Simulation summary

r2SCAN+rVV10 run on molybdomenite (PbSeO3) finished: ΔHf = -1.16 eV per atom [measured: formation enthalpy -127.3 kcal/mol (298 K)]
PBE force theorem, Monte Carlo run on TaFeSi (Pnma, orthorhombic), transition: Néel finished: force-theorem Neel temperature = 349 K
r²SCAN run on Gd4C2NF (R3m, rhombohedral) finished: ΔHf = -1.37 eV per atom
HSE06 run on Gd2O2Se (P-3m1, trigonal) finished: max. atomic moment = 6.88 μ_B, saturation magnetization = 0.00 T, energy of the lowest non-ferromagnetic order relative to the ferromagnetic state = -3 meV per magnetic atom
PBE run on La2NiZn5 (P21/m) finished: ΔHf = -0.35 eV per atom
r²SCAN run on SrCaCu (P-62m, hexagonal) finished: mass per unit volume = 3.36 g/cm³, energy relative to competing phases = 103 meV/atom, cohesive energy of the solid = 2.56 eV per atom, Fermi-level density of states = 0.87 per eV per atom
PBE run on LiBC (P-6m2, hexagonal) finished: shear modulus G = 121 GPa, E-modulus = 286 GPa
r2SCAN+rVV10 run on Cs2Tl2SI2 (I4/mmm) finished: ΔHf = -0.98 eV per atom